an O vacancy with added 2 F near the interface of SiO2 on Si0.75Ge0.25(110) strained to Si, 0.3 Å into the amorphous SiO2 from interface 1
functional: HISS
remark: one site in one model; shallow levels aren't counted
stable charge state for E_F from E_V to E_C in Si0.75Ge0.25: 0.00 e